V_O in a-Ga-Zn-O (Ga:Zn = 1:5), simulation cell of 150 atoms, sample ID 6 | DD-PBE0 + transition-state theory with r²SCAN prefactors (remark: a learned potential made the glass; not checked against measurements; corrected for the glass's own relaxation) | activation energy for defect diffusion (charge +2, 100–400 °C) 1.69 eV | log10 of the pre-exponential factor of the diffusion coefficient in cm²/s, q = +2, from 100 to 400 °C 0.9
H interstitial in 2:2:1 (In:Ga:Zn) amorphous In-Ga-Zn oxide, 168-atom model no. 2, EF = E_CBM, chemical potential from ½H2 | HSE06 (relaxed in HSE06) (remark: a learned potential made the glass; the activation energy is too high, to judge by measurements) | ΔEf(min) + ΔEm(long-range) for charge state +1 0.20 eV